Simulation summary

formula  space group  system  theory  result  lab value
GdRh₂Be₂ intermetallic  #164  -  DFT (PBE)  density ρ 7.81 g/cm³; formation energy ΔE_cp relative to the most competing phases 312 meV per atom; cohesive energy 4.82 eV atom⁻¹; DOS at the Fermi level 0.41 per eV per atom  -
cesium thallium chromium selenide (Cs₂TlCrSe₃)  #12  -  DFT (PBE)  density ρ 4.15 g/cm³; formation energy ΔE_cp relative to the most competing phases 31 meV per atom; cohesive energy 2.96 eV atom⁻¹  -
Sr2FeReO6  I4/m  -  r2SCAN meta-GGA  density ρ 6.98 g/cm³; formation energy ΔE_cp relative to the most competing phases -35 meV per atom; cohesive energy 5.71 eV atom⁻¹; DOS at the Fermi level 0.26 per eV per atom  -
Ba3MgBi2  I4/mmm  -  DFT (PBE)  density ρ 5.81 g/cm³; formation energy ΔE_cp relative to the most competing phases 129 meV per atom; cohesive energy 2.70 eV atom⁻¹; DOS at the Fermi level 0.89 per eV per atom  -
CrO3  Ama2  -  r²SCAN+U  density ρ 2.82 g/cm³  density = 2.81 g/cm³ (orthorhombic)
Ni₂Ga intermetallic  #194  spin-unpolarized  r2SCAN meta-GGA  density ρ 9.05 g/cm³; cohesive energy 4.35 eV atom⁻¹; DOS at the Fermi level 0.387 per eV per atom  -
Sr₂LuNbO₆ double perovskite  -  -  r2SCAN meta-GGA  density ρ 6.50 g/cm³; formation energy ΔE_cp relative to the most competing phases -47 meV per atom; cohesive energy 6.54 eV atom⁻¹  -
HfPtCu intermetallic  #189  -  r2SCAN meta-GGA  density ρ 14.71 g/cm³; formation energy ΔE_cp relative to the most competing phases 110 meV per atom; cohesive energy 6.03 eV atom⁻¹; DOS at the Fermi level 0.56 per eV per atom  -
YOI  P4/nmm  -  r²SCAN+D3  density ρ 5.42 g/cm³; formation energy ΔE_cp relative to the most competing phases -115 meV per atom  -
manganese iron fluoride (Mn₃FeF₁₀)  #2  -  DFT (PBE)  density ρ 3.56 g/cm³; formation energy ΔE_cp relative to the most competing phases -9 meV per atom; cohesive energy 4.36 eV atom⁻¹  -
rubidium vanadium rhodium arsenide (Rb₂VRh₃As₄)  #67  -  DFT (PBEsol)  density ρ 6.19 g/cm³; DOS at the Fermi level 0.37 per eV per atom  -
NiMnO₂(OH)₂  #4  -  r²SCAN+U  density ρ 4.84 g/cm³; formation energy ΔE_cp relative to the most competing phases 23 meV per atom  -
strontium rhenium nitride (SrReN₃)  #160  -  r2SCAN meta-GGA  density ρ 8.10 g/cm³; formation energy ΔE_cp relative to the most competing phases 84 meV per atom; cohesive energy 5.35 eV atom⁻¹  -
sodium mercury oxide (Na₂HgO₂)  #139  -  DFT (PBE)  density ρ 5.72 g/cm³; formation energy ΔE_cp relative to the most competing phases -162 meV per atom; cohesive energy 2.80 eV atom⁻¹  -
IrAl₃ intermetallic  #194  -  DFT (PBE)  density ρ 7.28 g/cm³; formation energy ΔE_cp relative to the most competing phases 5 meV per atom; cohesive energy 5.06 eV atom⁻¹; DOS at the Fermi level 0.25 per eV per atom  -
ScNiAl intermetallic  #62  -  DFT (PBE)  density ρ 4.50 g/cm³; cohesive energy 4.75 eV atom⁻¹; DOS at the Fermi level 0.51 per eV per atom  -
RbCuCoF7  Pc  -  r²SCAN+U  density ρ 4.19 g/cm³  -
strontium rhenium oxide (Sr₂ReO₅)  #12  -  r2SCAN meta-GGA  density ρ 6.85 g/cm³; formation energy ΔE_cp relative to the most competing phases 11 meV per atom; cohesive energy 5.77 eV atom⁻¹; DOS at the Fermi level 0.19 per eV per atom  -
lanthanum platinum silicide (LaPtSi)  #194  -  r2SCAN meta-GGA  density ρ 8.94 g/cm³; formation energy ΔE_cp relative to the most competing phases 30 meV per atom; cohesive energy 5.98 eV atom⁻¹; DOS at the Fermi level 0.81 per eV per atom  -
calcium antimonide (Ca₂Sb)  #139  -  DFT (PBE)  density ρ 3.51 g/cm³; formation energy ΔE_cp relative to the most competing phases -6 meV per atom; cohesive energy 3.06 eV atom⁻¹; DOS at the Fermi level 0.20 per eV per atom  Ca2Sb (I4mm): density = 3.65 g/cm³ (single crystal)
LaB₃O₆  #15  spin-unpolarized  r²SCAN+rVV10  density ρ 4.25 g/cm³; cohesive energy 7.04 eV atom⁻¹  LaB3O6 (monoclinic, C2/c): density = 4.18 g/cm³ (single crystal)
barium fluoride (BaF₂)  #11  -  DFT (PBE)  density ρ 5.00 g/cm³; formation energy ΔE_cp relative to the most competing phases 76 meV per atom; cohesive energy 5.22 eV atom⁻¹  BaF2 (Fm-3m): cohesive energy = 367.4 kcal/mol; BaF2 (fluorite, Fm-3m): density = 4.88 g/cm³ (single crystal, theoretical (X-ray) density)
Ga(OH)F2  C2  -  r²SCAN+rVV10  density ρ 4.39 g/cm³; formation energy ΔE_cp relative to the most competing phases 24 meV per atom; cohesive energy 4.26 eV atom⁻¹  -
potassium gallium chromium oxide (KGaCr₂O₈)  #12  -  r2SCAN meta-GGA  density ρ 3.19 g/cm³; formation energy ΔE_cp relative to the most competing phases -33 meV per atom; cohesive energy 4.75 eV atom⁻¹  -
Hg₂SO₄  #13  -  r²SCAN+rVV10  density ρ 7.20 g/cm³; formation energy ΔE_cp relative to the most competing phases -59 meV per atom; cohesive energy 3.36 eV atom⁻¹  -
Ag₅(PO₄)Te  #129  -  r²SCAN+rVV10  density ρ 7.18 g/cm³; formation energy ΔE_cp relative to the most competing phases -3 meV per atom; cohesive energy 4.01 eV atom⁻¹  -
NaCuBe2O4  C2/m  -  r²SCAN+rVV10  density ρ 3.52 g/cm³; formation energy ΔE_cp relative to the most competing phases 165 meV per atom; cohesive energy 4.99 eV atom⁻¹  -
Cs2O  I422  -  DFT (PBE)  density ρ 4.95 g/cm³; formation energy ΔE_cp relative to the most competing phases 197 meV per atom; cohesive energy 2.30 eV atom⁻¹  Cs2O (R-3m): cohesive energy = 723 kJ/mol (atomization energy of the solid, per formula unit); Cs2O (hexagonal, R-3m): density = 4.65 g/cm³ (298 K)
Sc2CuP2  P63/mmc  -  DFT (PBE)  density ρ 4.27 g/cm³; formation energy ΔE_cp relative to the most competing phases 26 meV per atom; cohesive energy 4.94 eV atom⁻¹; DOS at the Fermi level 0.37 per eV per atom  -
VFe₂ intermetallic  #139  -  DFT (PBE)  density ρ 7.52 g/cm³; formation energy ΔE_cp relative to the most competing phases 4 meV per atom; cohesive energy 5.21 eV atom⁻¹; DOS at the Fermi level 0.59 per eV per atom  -
cerium cobalt phosphide (CeCoP)  #194  -  r2SCAN meta-GGA  density ρ 7.30 g/cm³; formation energy ΔE_cp relative to the most competing phases 102 meV per atom; cohesive energy 5.10 eV atom⁻¹; DOS at the Fermi level 0.75 per eV per atom  -
Li₄MnO₂F₃  #12  -  r2SCAN meta-GGA  density ρ 3.36 g/cm³; formation energy ΔE_cp relative to the most competing phases 15 meV per atom; cohesive energy 4.55 eV atom⁻¹  -